Si36F8O68 model of FSG (SiOF) containing 7 atom % F, one He atom; r2SCAN+rVV10 (remark: not checked against measurements; the glass is a bond-switching model); median E_a for permeation (highest transition state on the easiest route through the glass vs. the free gas, n = 5 cells): 0.14 eV; gas permeation activation barrier with zero-point vibrational energy (free gas to the highest point on the easiest path through the amorphous matrix, median for 5 cells): 0.18 eV; median migration energy E_m of 5 model cells (deepest site to the peak of the lowest-barrier path across the glass): 0.19 eV; E_diff incl. ZPE (top of easiest path through the glass vs. lowest site, median of 5 cells): 0.21 eV
amorphous HfO2 sandwiched between two W(110) electrodes, model's 20 Hf atoms bonded to seven O in the amorphous HfO2 in a stack; PBEsol on r2SCAN geometries (remark: atoms' shifts narrowly missed their lab check; one small model of the interface; the stack has a lower, rebuilt form; the shift's zero is unsure by a few tenths of an eV; the frozen core made Hf's shifts 21% too large in test molecules); avg. initial-state Hf 4f BE shift vs. the mean BE in a-HfO2, 3–5.5 Å from the metal: 0.03 eV; min. initial-state Hf 4f BE shift vs. the mean BE in a-HfO2, 3–5.5 Å from the metal: -0.33 eV; maximum Hf 4f initial-state CLS with respect to the average line position 3–5.5 Å from the metal in a-HfO2: 0.61 eV